a-InGaZnO4 obtained at a quenching rate of 270 K ps⁻¹, Ga atom (bonded to 5 O at 1.80 to 2.08 Å), pristine, quenched model 8; r²SCAN (remark: such values missed their lab check; a learned potential made the glass); nuclear quadrupole coupling constant C_Q of ⁷¹Ga: 16.1 MHz; electric field gradient asymmetry parameter: 0.76